{"formula": "a shorted capacitor of polar (Pca21) HfO2 (111) between N-ended WN(0001) electrodes", "case": "6 cation planes thick, NiAs-type WN strained to fit the film, abrupt single-domain model, polarization counted from cubic fluorite", "xc": "RPBE on r2SCAN+rVV10 geometries", "remark": "the same calculation in HSE06 missed its lab check; the electrode is strained by up to 5.0%; an electrode reconstructed", "electron barrier (interface that the polarization points away from) [eV]": 1.89, "electron barrier (interface that the polarization points toward) [eV]": 2.71, "hole barrier (interface that the polarization points away from) [eV]": 2.64, "hole barrier (interface that the polarization points toward) [eV]": 1.83}
{"formula": "Pca21 HfO₂(001) capacitor with NiO₂-terminated LaNiO₃(001) electrodes under short-circuit boundary conditions", "case": "8 cation planes thick, cubic perovskite LaNiO3 strained to fit the film, abrupt single-domain model, polarization counted from cubic fluorite", "xc": "HSE06 band edges on the r2SCAN+rVV10 line-up", "remark": "this method missed its lab check; the electrode is strained by up to 6.6%; an electrode reconstructed; a band edge is near the Fermi level in r2SCAN+rVV10, so carriers may spill into the film", "electron barrier (interface that the polarization points away from) [eV]": 5.34, "electron barrier (interface that the polarization points toward) [eV]": 4.97, "hole barrier (interface that the polarization points away from) [eV]": 0.78, "hole barrier (interface that the polarization points toward) [eV]": 1.15}
{"formula": "MFM capacitor at V = 0 (film: Pca21 Hf₀.₅Zr₀.₅O₂ (001), both electrodes: TiN (111) with Ti termination)", "case": "cation-ordered alloy, 8 cation planes thick, rocksalt TiN coherently strained to the film, sharp interfaces, no domain walls, P with respect to cubic fluorite, oxygen excess of 1/2 per outermost cation at the upper interface, P away from that interface", "xc": "HSE06 band edges on the r2SCAN+rVV10 line-up", "remark": "this method missed its lab check; the film became distorted at an interface", "electron barrier (interface that the polarization points away from) [eV]": 1.09, "electron barrier (interface that the polarization points toward) [eV]": 0.95, "hole barrier (interface that the polarization points away from) [eV]": 4.66, "hole barrier (interface that the polarization points toward) [eV]": 4.80}
{"formula": "a shorted capacitor of wurtzite Ga0.67Sc0.33N (0001) between Pt(111) electrodes", "case": "8 cation planes thick, ordered alloy with zigzag chains of the rarer cation, fcc Pt strained to fit the film, abrupt single-domain model", "xc": "LDA on r2SCAN+rVV10 geometries", "remark": "the same calculation in HSE06 missed its lab check", "electron barrier (interface that the polarization points away from) [eV]": 1.87, "electron barrier (interface that the polarization points toward) [eV]": 2.12, "hole barrier (interface that the polarization points away from) [eV]": 1.23, "hole barrier (interface that the polarization points toward) [eV]": 0.98}
{"formula": "zero-bias MIM junction of FE Hf₀.₅Zr₀.₅O₂(001) (Pca2_1) with W(110) on both sides", "case": "8 cation planes thick, ordered alloy, bcc W strained to fit the film, abrupt single-domain model, polarization counted from cubic fluorite, with 1 O added for each outermost cation at its top interface, polarized toward the top interface", "xc": "r2SCAN+rVV10", "remark": "the same calculation in HSE06 missed its lab check", "electron barrier (interface that the polarization points away from) [eV]": 1.49, "electron barrier (interface that the polarization points toward) [eV]": 1.42, "hole barrier (interface that the polarization points away from) [eV]": 3.11, "hole barrier (interface that the polarization points toward) [eV]": 3.18}
{"formula": "a shorted capacitor of wurtzite Zn0.67Mg0.33O (0001) between Al(111) electrodes", "case": "8 cation planes thick, ordered alloy with zigzag chains of the rarer cation, fcc Al strained to fit the film, single domain", "xc": "RPBE on r2SCAN+rVV10 geometries", "remark": "the same calculation in HSE06 missed its lab check; an electrode reconstructed; an interface reacted; carriers spilled into the film in r2SCAN+rVV10, so barriers and fields reflect a pinned band edge, not the interface", "electron barrier (interface that the polarization points away from) [eV]": -0.35, "electron barrier (interface that the polarization points toward) [eV]": -0.39, "hole barrier (interface that the polarization points away from) [eV]": 2.17, "hole barrier (interface that the polarization points toward) [eV]": 2.22}
{"formula": "a shorted capacitor of polar (Pca21) Hf0.5Zr0.5O2 (111) between Ru(0001) electrodes", "case": "6 cation planes thick, ordered alloy, hcp Ru strained to fit the film, abrupt single-domain model, polarization counted from cubic fluorite, with 1/2 O removed for each outermost cation at its top interface, polarized away from the top interface", "xc": "TASK on r2SCAN+rVV10 geometries", "remark": "the same calculation in HSE06 missed its lab check", "electron barrier (interface that the polarization points away from) [eV]": 1.95, "electron barrier (interface that the polarization points toward) [eV]": 2.37, "hole barrier (interface that the polarization points away from) [eV]": 3.36, "hole barrier (interface that the polarization points toward) [eV]": 2.93}
{"formula": "shorted metal/AlN/metal structure ((0001)-oriented wurtzite film, Ru(0001) electrodes)", "case": "12 cation planes thick, hcp Ru strained to fit the film, abrupt single-domain model", "xc": "RPBE on r2SCAN+rVV10 geometries", "remark": "the same calculation in HSE06 missed its lab check; sensitive to the k-mesh", "electron barrier (interface that the polarization points away from) [eV]": 2.61, "electron barrier (interface that the polarization points toward) [eV]": 2.80, "hole barrier (interface that the polarization points away from) [eV]": 1.74, "hole barrier (interface that the polarization points toward) [eV]": 1.55}
{"formula": "short-circuited NiAl/BaTiO₃/NiAl (001) heterostructure with Ni-terminated NiAl and with BaTiO₃ in the tetragonal P4mm phase", "case": "16 cation planes thick, ending in TiO2 below and BaO above, CsCl-type NiAl strained to fit the film, abrupt single-domain model, polarized toward the top interface", "xc": "PBEsol on r2SCAN+rVV10 geometries", "remark": "the same calculation in HSE06 missed its lab check; a band edge is near the Fermi level in r2SCAN+rVV10, so carriers may spill into the film", "electron barrier (interface that the polarization points away from) [eV]": 0.18, "electron barrier (interface that the polarization points toward) [eV]": 0.17, "hole barrier (interface that the polarization points away from) [eV]": 1.64, "hole barrier (interface that the polarization points toward) [eV]": 1.66}
{"formula": "Mo(110)/w-Al₀.₆₇Sc₀.₃₃N(0001)/Mo(110) capacitor in short circuit", "case": "film thickness: 10 cation planes, alloy order: zigzag minority-cation chains, electrodes: bcc Mo strained to the film, interfaces: abrupt, single domain", "xc": "HSE06 band edges on the r2SCAN+rVV10 line-up", "remark": "this method missed its lab check", "electron barrier (interface that the polarization points away from) [eV]": 1.36, "electron barrier (interface that the polarization points toward) [eV]": 1.77, "hole barrier (interface that the polarization points away from) [eV]": 2.88, "hole barrier (interface that the polarization points toward) [eV]": 2.47}
{"formula": "TiN(001)/P4mm-KNbO₃(001)/TiN(001) capacitor under short-circuit boundary conditions", "case": "17 cation planes thick, ending in KO, rock-salt TiN strained to fit the film, abrupt single-domain model, polarity named as it started", "xc": "RPBE on r2SCAN+rVV10 geometries", "remark": "the same calculation in HSE06 missed its lab check; the electrode is strained by up to 6.0%; the film lost most of its polarization as it relaxed; carriers spilled into the film in r2SCAN+rVV10, so barriers and fields reflect a pinned band edge, not the interface; rough, as the potential in the film isn't linear", "electron barrier (interface that the polarization points away from) [eV]": -0.50, "electron barrier (interface that the polarization points toward) [eV]": -0.49, "hole barrier (interface that the polarization points away from) [eV]": 2.11, "hole barrier (interface that the polarization points toward) [eV]": 2.09}
{"formula": "short-circuited metal-insulator-metal stack of hexagonal wurtzite AlN(0001) with SrO-terminated SrIrO₃(001) on both sides", "case": "8-cation-plane slab, perovskite SrIrO₃ (cubic phase) strained in plane to fit the ferroelectric, abrupt interfaces, no domain walls", "xc": "LDA on r2SCAN+rVV10 geometries", "remark": "the same calculation in HSE06 missed its lab check; an electrode reconstructed; carriers spilled into the film in r2SCAN+rVV10, so barriers and fields reflect a pinned band edge, not the interface", "electron barrier (interface that the polarization points away from) [eV]": 4.43, "electron barrier (interface that the polarization points toward) [eV]": 1.66, "hole barrier (interface that the polarization points away from) [eV]": -0.21, "hole barrier (interface that the polarization points toward) [eV]": 2.56}
{"formula": "tetragonal (P4mm) PbTiO₃(001) sandwiched between RuO₂-terminated SrRuO₃(001) electrodes under short-circuit conditions", "case": "t_FE = 13 cation layers, PbO-terminated, cubic perovskite SrRuO₃ strained to the FE lattice, sharp interfaces, single domain", "xc": "PBEsol on r2SCAN+rVV10 geometries", "remark": "the same calculation in HSE06 missed its lab check; a band edge is near the Fermi level in r2SCAN+rVV10, so carriers may spill into the film", "electron barrier (interface that the polarization points away from) [eV]": 0.92, "electron barrier (interface that the polarization points toward) [eV]": -0.04, "hole barrier (interface that the polarization points away from) [eV]": 0.69, "hole barrier (interface that the polarization points toward) [eV]": 1.65}
{"formula": "short-circuited metal-insulator-metal stack of hexagonal wurtzite AlN(0001) with SrO-terminated SrRuO₃(001) on both sides", "case": "8-cation-plane slab, perovskite SrRuO₃ (cubic phase) strained in plane to fit the ferroelectric, abrupt interfaces, no domain walls", "xc": "PBEsol on r2SCAN+rVV10 geometries", "remark": "the same calculation in HSE06 missed its lab check; an electrode reconstructed; carriers spilled into the film in r2SCAN+rVV10, so barriers and fields reflect a pinned band edge, not the interface", "electron barrier (interface that the polarization points away from) [eV]": 4.38, "electron barrier (interface that the polarization points toward) [eV]": -0.12, "hole barrier (interface that the polarization points away from) [eV]": -0.36, "hole barrier (interface that the polarization points toward) [eV]": 4.14}
{"formula": "polar orthorhombic ZrO₂(001) thin film (space group Pca2_1) with silicon-terminated NiSi₂(001) top and bottom electrodes shorted together", "case": "single-domain film of 8 cation layers, abrupt interfaces, fluorite NiSi₂ coherently strained to the film, cubic fluorite as the polarization reference", "xc": "self-consistent HSE06 on r2SCAN+rVV10 geometries", "remark": "the same calculation in HSE06 missed its lab check; the electrode is strained by up to 5.8%; an electrode reconstructed; a hybrid is unreliable in the metal", "electron barrier (interface that the polarization points away from) [eV]": 1.59, "electron barrier (interface that the polarization points toward) [eV]": 1.30, "hole barrier (interface that the polarization points away from) [eV]": 3.92, "hole barrier (interface that the polarization points toward) [eV]": 4.21}
{"formula": "polar orthorhombic ZrO₂(001) thin film (space group Pca2_1) with cobalt-terminated CoSi₂(001) top and bottom electrodes shorted together", "case": "single-domain film of 8 cation layers, abrupt interfaces, fluorite CoSi₂ coherently strained to the film, cubic fluorite as the polarization reference", "xc": "PBEsol with a finer k-mesh on r2SCAN+rVV10 geometries", "remark": "the same calculation in HSE06 missed its lab check", "electron barrier (interface that the polarization points away from) [eV]": 1.26, "electron barrier (interface that the polarization points toward) [eV]": 2.26, "hole barrier (interface that the polarization points away from) [eV]": 2.60, "hole barrier (interface that the polarization points toward) [eV]": 1.61}